First-principles data

optB88-vdW//rev-vdW-DF2 gives a (111)-oriented surface of scandium monosilicide (ScSi) [Cmcm, no. 63] (outer planes as cut: Sc/Sc/Si/Si at depths of 0.0/0.6/0.7/2.5 Å, axes: 4.0 × 9.9 × 3.7 Å) (remark: not checked against measurements) a specific surface energy (at mid-range chemical potentials) of 2.17 J/m2. rev-vdW-DF2 predicts that CHCCCH* → CHCCC* + H* on Mo(110) has a C-H bond length in the transition state (breaking bond) of 1.47 Å, an abs(ν_imag) at the TS, rigid slab of 1072 1/cm, a transition-state net Bader charge of the adsorbate of -2.16 e and a ZPE difference between transition state and initial state of -0.15 eV.